Calculated properties

Within DFT-r2SCAN, YMnFeGe2 (I-4m2) (+1.5% biaxial strain parallel to (001)) is found to have a density of states within about 0.2 eV of the Fermi level of 0.553 states/eV per atom, a spin polarisation near the Fermi level of -40.03 % and a largest spin moment on one atom of 3.572 μB.

CaCu2VS4 (I-42m) (under 3 GPa pressure) was studied in DFT-PBEsol, where its density of states within about 0.2 eV of the Fermi level equals 0.459 states/eV per atom, its spin polarisation near the Fermi level equals 99.97 % and its largest spin moment on one atom equals 1.005 μB.

Within SCAN, InGaB2As4 (Cm) is found to have a calculated band gap of 0.37 eV.

Within rev-vdW-DF2, TiPt3Au2 (Cmmm) (remark: doubtful: it includes the strain energy of another functional's geometry) is found to have a formation energy of -0.47 eV/atom.